GaAs (F-43m) with Zr on 1.56% of the Ga sites (3.4×10²⁰ cm⁻³), periodic array of neutral dopants, at the undoped r2SCAN lattice, no spin-orbit coupling
functional: TASK on r2SCAN geometries
remark: not checked against measurements
mean energy of the majority-spin Zr d level in the conduction band relative to the VBM: 2.53 eV
Ed,min − EV for the majority-spin Zr d level in the conduction band: 2.32 eV
top of the spin-majority Zr d-derived band in the CB, measured from the VBM: 2.67 eV
filling of the majority-spin Zr d level in the conduction band: 0.0 %
localization on Zr of the majority-spin Zr d level in the CB: 32 %